crystal, space group, method, result
orthorhombic MnNiIrPt, Pmmm, r²SCAN+rVV10, formation energy from the elements -0.3 eV per atom
orthorhombic Ti5Cu, Cmmm, DFT-PBEsol, Debye characteristic temperature from elastic data 328.9 K